{"compound": "Ag(C2H6N2S)(CN)", "space_group": "P-1", "method": "r²SCAN+rVV10", "electrons per atom (filled shells, H 1s)": 0.6, "band centre from the valence band top (filled shells, H 1s) [eV]": -6.97, "electrons per atom (filled shells, S 3p)": 4.5, "band centre from the valence band top (filled shells, S 3p) [eV]": -2.59}
{"compound": "La2Pd4GeP3", "space_group": "P4mm, no. 99", "method": "r²SCAN", "electrons per atom (filled shells, La 5d)": 2.1, "band centre from the Fermi level (filled shells, La 5d) [eV]": -3.06, "electrons per atom (filled shells, La 4f)": 0.2, "band centre from the Fermi level (filled shells, La 4f) [eV]": -2.22, "electrons per atom (filled shells, Pd 4d)": 9.2, "band centre from the Fermi level (filled shells, Pd 4d) [eV]": -3.49}
{"compound": "CaLaCo2Ge4", "space_group": "Amm2", "method": "r²SCAN", "electrons per atom (filled shells, La 5d)": 2.3, "band centre from the Fermi level (filled shells, La 5d) [eV]": -2.75, "electrons per atom (filled shells, La 4f)": 0.2, "band centre from the Fermi level (filled shells, La 4f) [eV]": -1.67, "electrons per atom (filled shells, Co 3d)": 8.0, "band centre from the Fermi level (filled shells, Co 3d) [eV]": -1.54}
{"compound": "NaMnFe2(PO4)3", "space_group": "C2/c, no. 15", "method": "r²SCAN+U", "electrons per atom (filled shells, O 2p)": 5.1, "band centre from the valence band top (filled shells, O 2p) [eV]": -3.83}
{"compound": "Ba2Pd3AuBi4 intermetallic", "space_group": "P-4m2, no. 115", "method": "r²SCAN+rVV10", "electrons per atom (filled shells, Ba 5p)": 6.0, "band centre from the Fermi level (filled shells, Ba 5p) [eV]": -13.74, "electrons per atom (filled shells, Pd 4d)": 9.4, "band centre from the Fermi level (filled shells, Pd 4d) [eV]": -2.91, "electrons per atom (filled shells, Au 5d)": 9.7, "band centre from the Fermi level (filled shells, Au 5d) [eV]": -4.71}
{"compound": "titanium carbide (Ti4C)", "space_group": "R-3m, no. 166", "method": "r²SCAN", "electrons per atom (filled shells, Ti 3d)": 2.9, "band centre from the Fermi level (filled shells, Ti 3d) [eV]": -1.47, "electrons per atom (filled shells, C 2p)": 3.4, "band centre from the Fermi level (filled shells, C 2p) [eV]": -3.47}
{"compound": "La3Pt4Cu2 intermetallic", "space_group": "C2/m, no. 12", "method": "r²SCAN", "electrons per atom (filled shells, La 5d)": 2.0, "band centre from the Fermi level (filled shells, La 5d) [eV]": -3.12, "electrons per atom (filled shells, La 4f)": 0.2, "band centre from the Fermi level (filled shells, La 4f) [eV]": -2.45, "electrons per atom (filled shells, Pt 5d)": 9.1, "band centre from the Fermi level (filled shells, Pt 5d) [eV]": -3.23}
{"compound": "Cr2V2OF6", "space_group": "Fd-3m", "method": "r²SCAN+U", "electrons per atom (filled shells, F 2p)": 5.7, "band centre from the valence band top (filled shells, F 2p) [eV]": -7.02}